DFT results

LuScAlN3 in Imm2, (010) surface, 6.8 Å film; r2SCAN; theoretical E$_{gap}$ 1.10 eV
Ag1 I1 O4 in I$\bar{4}$2m; HSE06@PBE; theoretical E$_{gap}$ 2.07 eV [experiment: Ag1 I1 O4 (I41/a): band gap = 1.69 eV (direct)]
Ca2 Si1(111) slab in Fm$\bar{3}$m, 12.4 Å thick layer; PBE; theoretical E$_{gap}$ 0.71 eV [experiment: bulk Ca2 Si1 (Pnma): band gap = 0.9 eV (298 K, from conductivity slope or optical absorption edge, not stated which)]
Li2ScInO4 in I-4m2, (100) surface, 6.4 Å film; HSE06; theoretical E$_{gap}$ 3.91 eV
Al1 As1 In2 P2(100) slab in Imm2, 8.3 Å thick layer; HSE06@PBE; theoretical E$_{gap}$ 2.11 eV
Al2 N1 P1(11$\bar{2}$0) slab in P3m1, 3.5 Å thick layer; PBE; theoretical E$_{gap}$ 2.72 eV
YScN2 in P4/mmm; HSE06; theoretical E$_{gap}$ 0.96 eV
Mn1 Na1 P1(100) slab in P4/nmm, 7.4 Å thick layer; r2SCAN; theoretical E$_{gap}$ 0.00 eV